First-principles data

At the r²SCAN+D3(BJ) level, SiI3 (C2/m) shows a mean first-shell distance at the I site of 2.441 angstrom.